Compound & Symmetry & Case & Theory & Remark & Result \\
\hline
the reaction CCHCHCCHC* → CCHCHC* + CHC* on Si-terminated C49-TiSi2(021) (axes a < c < b) & - & - & optB88-vdW//rev-vdW-DF2 & the same calculation in rev-vdW-DF2 missed its lab check & activation barrier from the adsorbed reactant 1.26 eV \\
Si–N bond cleavage by aqueous H2PO4⁻ in the silicon nitride cluster model SiF3-NHSiH3 & - & 3 further explicit waters, etchant at 1 mol/L, associative path & PBE0-D3(BJ)/SMD//B3LYP-D4 & this method missed its lab check & Gibbs energy of the reactant complex relative to the separated reactants (25 °C) 16.3 kJ/mol; Gibbs energy of the first transition state relative to the separated reactants (Si-O forms, 25 °C) 22.0 kJ/mol; Gibbs energy of the first intermediate relative to the separated reactants (adduct, 25 °C) -17.6 kJ/mol; Gibbs energy of the second transition state relative to the separated reactants (2 H transfers, 25 °C) 11.0 kJ/mol; Gibbs energy of the second intermediate relative to the separated reactants (adduct, 25 °C) -15.2 kJ/mol; Gibbs energy of the third transition state relative to the separated reactants (Si-O forms and H transfer, 25 °C) 10.8 kJ/mol \\
interstitial H at the coincidence interface of Si-terminated CoSi2(111) with bcc Ta(110) & - & one solute atom per 1.22 nm², matched at 5:8 surface cells, rotated by 24.7°, Ta strained by 0.5% and -1.5% & PBEsol & the same calculation in r2SCAN missed its lab check; an idealized interface, with no sites tried inside the Ta; the conductor would break within itself first & Rice-Wang change in the work of separation per solute atom (negative if embrittling) (solute on the CoSi2 fracture surface) -0.14 eV \\
polar orthorhombic (Pca21) ZrO2 with Sr on 3.12% of the cation sites and compensating vacancies on 1.56% of the O sites & - & stress-free, one quasi-random Zr31SrO63 cell & r²SCAN+rVV10 & - & mean static permittivity (at fixed strain) 25.2; static permittivity along the long axis a (at fixed strain) 21.6; static permittivity along b (at fixed strain) 26.3; static permittivity along the polar axis c (at fixed strain) 27.6 \\
diamond cubic Si & Fd-3m & Zn on Si's site next to interstitial H, charge -1, Cs symmetry, local vibrational mode: the highest of 2, mainly a stretch of Si-H & r2SCAN & rough, as the stretch pulls hard on its neighbours & isotope shift of the harmonic wavenumber (D in place of the defect's H) -631.4 cm-1; harmonic H/D wavenumber ratio (D in place of the defect's H) 1.398; isotope shift of the harmonic wavenumber (³⁰Si in place of ²⁸Si at a Si 1.50 Å from the defect's H) -1.6 cm-1 \\
OH-terminated disordered RuO2 layer on Ru(0001) at 3.8 OH/nm², modelling native ruthenium oxide & - & reaction O-H* + Ru(EtCp)2 → O-Ru(EtCp)* + EtCpH (Ru(EtCp)2 = bis(ethylcyclopentadienyl)ruthenium) at a full inhibitor layer of (dimethylamino)trimethylsilane (bound by SiMe3(NMe2) + H* → SiC3H9* + C2H7N; 2.5 per nm²), 1.57 nm² cell & r²SCAN+rVV10 & not checked against measurements; a surface atom is drawn up, over an unknown barrier; one patch of a glass that a learned potential made & reaction energy (from the separated reactants to the adsorbed products) 1.89 eV; reaction energy (from the separated reactants to the separated products) 2.16 eV \\
rhombohedral Sb2Te3 & - & Cu_i defect & HSE06 & - & distance from the Cu atom to its nearest neighbour, Te (charge +1) 2.56 Å \\
amorphous 5:1:3 indium-gallium-zinc oxide & - & O atom (neighbours Zn at 1.97 Å (which has 4 O), In at 2.13 Å (5 O), In at 2.22 Å (4 O), In at 2.35 Å (6 O); 2.66 Å from the defect) at an O vacancy (charge 0; the missing O was bonded to 3 In and 1 Ga; nearest metals In at 2.0 Å, In at 2.1 Å, In at 2.3 Å, Ga at 2.6 Å and In at 3.5 Å) & HSE06 on r²SCAN geometries & such values missed their lab check; a learned potential made the glass; it may ionize in a larger cell & quadrupole coupling C_Q of ¹⁷O 3.54 MHz; field-gradient asymmetry η 0.53 \\
gaseous AlBr3(NHMe2) & - & name: tribromo(dimethylamine)aluminium & ωB97M-V//ωB97X-D3(BJ) & - & change in the cation's energy on relaxing from the neutral's geometry -0.68 eV \\
SOCl2 on amorphous HfO2 with 6.7 OH/nm² & - & coverage 0.84 per nm², intact & rev-vdW-DF2//r²SCAN+rVV10 & not checked against measurements; one small patch, and a learned potential made the glass; at best metastable, as a reacted form is lower in r2SCAN+rVV10 & adsorption energy (negative if bound) -0.73 eV \\
alpha-quartz SiO2 & P3221 & Cu on Si's site, charge +1, spin 2, about C2 symmetry, nucleus: Si with 4 O at 1.60 to 1.65 Å, 3.08 Å from the atom with the most spin, mean of 2 alike & HSE06 & a lower, rearranged state exists; the isotropic part lacks core polarization & principal ²⁹Si hyperfine value (smallest in size) 3.31 MHz; principal ²⁹Si hyperfine value (middle in size) 4.41 MHz; principal ²⁹Si hyperfine value (largest in size) 4.81 MHz \\
gaseous TiH2⁻ & - & quartet, anion of: titanium dihydride & ωB97X-D3(BJ) & a ground state's spin is unsure & Ti-H distance (center to ligand) 1.873 Å; H-Ti-H angle 117 degrees \\
SiO2 on (001) silicon (model 4) & - & Si dangling bond (backed by three Si, a centre of the Pb family) near the interface, 1.3 Å into the Si from interface 1 & HSE06 & one site in one model; one charge is only metastable; this method failed its lab check & vertical level above valence band of Si (charge +1 to 0) 0.07 eV; relaxation energy after the vertical transition (charge +1 to 0) 0.23 eV; mass-weighted displacement ΔQ between the charge states (+1/0) 2.1 amu^½ Å \\
HfN & No. 225 & F_i defect, most stable site, F next to 4 Hf and 4 N, F taken from F2 gas & PBEsol on rescaled r²SCAN geometries & not checked against measurements & solution energy (without zero-point energy) 0.56 eV; solution energy (with zero-point energy from r2SCAN) 0.63 eV \\
diffusion of the Ni self-interstitial along the Σ5 (310)[001] symmetric tilt grain boundary in fluorite NiSi2 & - & - & RPBE & not checked against measurements; the defect's lowest form includes an antisite, and might come apart; a path might leave an antisite behind & migration barrier (along [001]) 1.20 eV; migration barrier in the easiest direction minus the bulk's -0.20 eV; migration barrier in the easiest direction minus the bulk's, plus the segregation energy -1.75 eV \\
Ir(111) with adsorbed CH3F and no other surface species or termination layer & - & coverage 0.98 per nm², intact & r²SCAN+rVV10 & - & net Bader charge on the adsorbate -0.01 e; work function change on adsorption -0.60 eV \\
an isolated pair of neutral Be atoms & - & lowest electronic state found, relative to the separate atoms & scalar-relativistic Hartree-Fock & not checked against measurements & interaction energy (1.2 Å apart) 6.756 eV; interaction energy (1.3 Å apart) 4.997 eV; interaction energy (1.4 Å apart) 3.742 eV; interaction energy (1.5 Å apart) 2.522 eV; interaction energy (1.6 Å apart) 1.663 eV; interaction energy (1.8 Å apart) 0.403 eV \\
amorphous 1:1:2 indium-gallium-zinc oxide & - & Zn atom (neighbours O at 1.93, 1.93 and 2.06 Å; H at 1.71 Å; nearest metal Zn at 2.97 Å; 1.71 Å from the defect) at interstitial H (charge -1; as H on metal; nearest metals Zn at 1.7 Å, In at 1.9 Å, Zn at 3.2 Å, Ga at 3.3 Å and Ga at 3.3 Å) & HSE06 ΔSCF on r²SCAN geometries & not checked against measurements; a learned potential made the glass; usually not the lowest form at this charge; without the cell's charged background, about 0.2 eV higher per unit of positive charge & core-level Zn 2p binding-energy shift (relative to its element's mean in the defect-free film) -0.09 eV \\
gas-phase dissociative ionization e⁻ + Co(allyl)(CO)2 → Co(allyl)(CO)⁺ + CO + 2 e⁻ & - & - & B2GP-PLYP-D3(BJ)//ωB97X-D3(BJ) & not checked against measurements; the double hybrid and the other functionals disagree & thermochemical threshold energy at 0 K 9.90 eV \\
aqueous-phase reaction between H3PO4 and SiH2(GeH3)2 forming P(O)(OH)2(OSiH2GeH3) and GeH4 & - & undissociated molecules at 1 mol/L in pure water, no explicit solvent & LC-ωPBE-D3(BJ)/SMD//B3LYP-D4 & checked against only a few measurements & Gibbs energy of reaction at 25 °C -50.1 kJ/mol \\
phenol adsorbed on bare Cu(111) & - & coverage 1.14 per nm², intact & r²SCAN+rVV10 & - & net Bader charge on the adsorbate 0.01 e; work function change on adsorption -0.91 eV \\
gaseous CF2ClCFCl & - & - & ωB97M-V//ωB97X-D3(BJ) & not checked against measurements & adiabatic electron affinity (the anion is in loosely held pieces) 2.56 eV \\
unsupported 6-cation-layer slab model of the brookite TiO2 (001) surface & - & indexed on a 9.2 × 5.4 × 5.1 Å cell, with 2 HF taken up on each face per 50 Å² cell & r²SCAN+rVV10 & not checked against measurements; these methods wrongly put other TiO2 phases below rutile & energy relative to the bulk rutile (P42/mnm) phase and free HF at 0 K 31.9 meV per cation; energy of the crystal that it was cut from relative to the bulk rutile (P42/mnm) phase -15.8 meV per cation \\
NbP & I41md & free-standing 1.17 nm thick (100) film, 7 atomic layers, 300 K, current along [001] & r2SCAN & not checked against measurements; magnetic here, unlike the bulk, perhaps spuriously; functionals differ widely on its moments & ballistic conductance per width 2.07 G₀/nm; ballistic conductance per cross-sectional area 0.137 ×10¹⁵ S/m²; ratio to the bulk's ballistic conductance per area 5.41; ratio to the bulk's conductivity (at the same constant relaxation time) 3.00; share of the ballistic conductance in the majority spin channel 57 % \\